Calculated properties

Q: What does PBEsol give for tetragonal Sc2RuIr [P4/mmm, #123] (on the lattice of Sc2RuNi) (remark: doubtful)?
A: The mean density of states in a window of roughly ±0.2 eV centred on EF is 0.367 states/eV per atom.

Q: What does r²SCAN give for tetragonal Pt2AuZn3 [P4/mmm, #123] (at 4.5 GPa)?
A: The mean density of states in a window of roughly ±0.2 eV centred on EF is 0.246 states/eV per atom.

Task: estimate the vdW-DF2 result for tetragonal ordered LaRuGe0.5Si0.5 [P4mm, #99].
Answer: mean density of states in a window of roughly ±0.2 eV centred on EF 0.740 states/eV per atom

Task: estimate the r2SCAN+rVV10 result for Ti2MoSn [P4/mmm].
Answer: mean density of states in a window of roughly ±0.2 eV centred on EF 0.582 states/eV per atom and average Fermi velocity 3.302 10⁵ m/s

Q: What does PBEsol give for tetragonal TiNi3Zn2 [P4/mmm, #123]?
A: The mean density of states in a window of roughly ±0.2 eV centred on EF is 0.674 states/eV per atom, the isotropically averaged Drude plasma energy is 4.575 eV, the intraband plasma frequency ωp (E ∥ ab) is 4.371 eV, the Drude plasma frequency for light polarized along c is 4.957 eV, the direction-averaged ρλ is 9.925 10⁻¹⁶ Ω m² and the in-plane ρλ product is 9.356 10⁻¹⁶ Ω m².

Task: estimate the r2SCAN+SOC result for PdPt2Bi2 [R-3m] (+1% biaxial strain in the (0001) plane).
Answer: mean density of states in a window of roughly ±0.2 eV centred on EF 0.456 states/eV per atom, E_strained − E_unstrained 2.087 meV atom⁻¹ and average in-plane stress (σxx + σyy)/2 (tensile > 0) 1.538 GPa

Task: estimate the r²SCAN result for hexagonal TiWCAs [P-6m2, #187].
Answer: mean density of states in a window of roughly ±0.2 eV centred on EF 0.388 states/eV per atom

Q: What does HSE06 give for cubic ordered Y3Al0.5Ga0.5N [Fm-3m, #225] (+2.25% shear strain between [110] and [001])?
A: The mean density of states in a window of roughly ±0.2 eV centred on EF is 0.344 states/eV per atom, the E_strained − E_unstrained is 2.390 meV atom⁻¹ and the shearing stress is 1.588 GPa.